Computed values

According to PBE+D3(BJ), Sb4S3Te3 in C2/m has a cell parameter a of 20.14 Å, a b-axis lattice constant of 4.073 Å, a cell parameter along the c axis of 6.904 Å, a theoretical density of 5.682 g/cm³, a mean nearest-neighbour (NN) spacing of 2.770 Å and a β angle of the conventional unit cell of 94.52 degrees.
At the rev-vdW-DF2 level, ordered WSe0.5Te1.5 in No. 156 ((0001) in-plane biaxial strain of -2.4%) shows a cell parameter a of 3.402 Å, a cell parameter along the c axis of 14.04 Å, a theoretical density of 9.790 g/cm³, a mean nearest-neighbour (NN) spacing of 2.668 Å, a minimum first-shell distance around Se of 2.555 Å and a maximum first-shell bond length around selenium of 2.555 Å.
At the DFT-PBEsol level, ordered Hf0.5Zr0.5Se2 in No. 166 ((0001) in-plane biaxial strain of -1.5%) shows a cell parameter a of 4.873 Å, a cell parameter along the c axis of 18.14 Å, a theoretical density of 7.821 g/cm³, a mean nearest-neighbour (NN) spacing of 2.670 Å, a minimum first-shell distance around Hf of 2.643 Å and a maximum first-shell bond length around hafnium of 2.832 Å.
At the r2SCAN+rVV10 level, SnMoS4 in No. 10 shows a cell parameter a of 5.621 Å, a b-axis lattice constant of 3.458 Å, a cell parameter along the c axis of 6.446 Å, a theoretical density of 4.545 g/cm³, a mean nearest-neighbour (NN) spacing of 2.443 Å and a β angle of the conventional unit cell of 91.70 degrees.
At the DFT (LDA) level, V2GaO4 in Fd-3m shows a cell parameter a of 8.152 Å, a theoretical density of 5.777 g/cm³, a mean nearest-neighbour (NN) spacing of 1.869 Å, a minimum first-shell distance around O of 1.813 Å and a maximum first-shell bond length around oxygen of 2.011 Å.
At the DFT (r2SCAN) level, Ga4C in No. 166 ((0001) in-plane biaxial strain of -0.5%) shows a cell parameter a of 7.468 Å, a cell parameter along the c axis of 17.18 Å, a theoretical density of 5.240 g/cm³, a mean nearest-neighbour (NN) spacing of 2.045 Å, a minimum first-shell distance around Ga of 2.093 Å and a maximum first-shell bond length around gallium of 2.647 Å.
According to DFT-PBEsol, BaPbTi2O6 in No. 38 has a cell parameter a of 7.850 Å, a b-axis lattice constant of 5.635 Å, a cell parameter along the c axis of 5.692 Å, a theoretical density of 7.074 g/cm³, a mean nearest-neighbour (NN) spacing of 2.031 Å and a minimum first-shell distance around Ba of 2.769 Å.
At the PBE+D3(BJ) level, ordered In0.75Ga0.25Se in No. 156 (+1% [11-20] uniaxial strain) shows a cell parameter a of 3.956 Å, a cell parameter along the c axis of 16.52 Å, a theoretical density of 5.382 g/cm³, a mean nearest-neighbour (NN) spacing of 2.612 Å, a minimum first-shell distance around Ga of 2.536 Å and a maximum first-shell bond length around gallium of 2.619 Å.
According to DFT-PBEsol, CrFeHgZn in No. 99 (P = 6 GPa) (remark: not the ground state) has a cell parameter a of 3.067 Å, a cell parameter along the c axis of 5.962 Å, a theoretical density of 11.07 g/cm³, a mean nearest-neighbour (NN) spacing of 2.576 Å, a minimum first-shell distance around Fe of 2.505 Å and a maximum first-shell bond length around iron of 2.722 Å.
At the DFT-PBE level, ordered AlP0.2As0.8 in No. 160 ((0001) in-plane biaxial strain of +1%) shows a cell parameter a of 4.061 Å, a cell parameter along the c axis of 49.00 Å, a theoretical density of 3.314 g/cm³, a mean nearest-neighbour (NN) spacing of 2.460 Å, a minimum first-shell distance around P of 2.389 Å and a maximum first-shell bond length around phosphorus of 2.453 Å.
At the DFT-PBE level, ordered Sn0.5Ge0.25Si0.25 in No. 6 shows a cell parameter a of 7.503 Å, a b-axis lattice constant of 4.319 Å, a cell parameter along the c axis of 14.19 Å, a theoretical density of 4.887 g/cm³, a mean nearest-neighbour (NN) spacing of 2.563 Å and a β angle of the conventional unit cell of 90.18 degrees.
According to DFT-PBE, ordered CuGa0.5Al0.5O2 in No. 12 ((001) in-plane biaxial strain of -1%) has a cell parameter a of 11.49 Å, a b-axis lattice constant of 2.916 Å, a cell parameter along the c axis of 5.147 Å, a theoretical density of 5.592 g/cm³, a mean nearest-neighbour (NN) spacing of 1.886 Å and a minimum first-shell distance around Ga of 1.988 Å.
According to DFT-PBEsol, Sn3N4 in P63/m (at 20 GPa) has a cell parameter a of 8.388 Å, a cell parameter along the c axis of 3.343 Å, a theoretical density of 6.720 g/cm³, a mean nearest-neighbour (NN) spacing of 1.961 Å and a ⟨dNN⟩ (Sn site, 4-fold coordination) of 1.977 Å. Experiment gives Sn3N4 (γ, spinel, Fd-3m) at ambient pressure a density of 7.42 g/cm³.
At the DFT-PBEsol level, Cs2GeI6 in No. 225 shows a cell parameter a of 11.33 Å, a theoretical density of 5.027 g/cm³, a mean nearest-neighbour (NN) spacing of 3.043 Å, a minimum first-shell distance around Ge of 2.768 Å and a maximum first-shell bond length around germanium of 2.768 Å.
At the DFT-PBE level, ordered Zr0.5Ti0.5S2 in No. 125 (relaxed from P4/nbm) shows a cell parameter a of 6.297 Å, a cell parameter along the c axis of 6.000 Å, a theoretical density of 3.732 g/cm³, a mean nearest-neighbour (NN) spacing of 2.397 Å and a shortest interatomic distance involving Ti of 2.339 Å.
According to DFT (r2SCAN), TiWN2 in No. 187 (P = 4 GPa) has a cell parameter a of 2.859 Å, a cell parameter along the c axis of 5.477 Å, a theoretical density of 11.13 g/cm³, a mean nearest-neighbour (NN) spacing of 2.129 Å and a ⟨dNN⟩ (Ti site, 6-fold coordination) of 2.177 Å.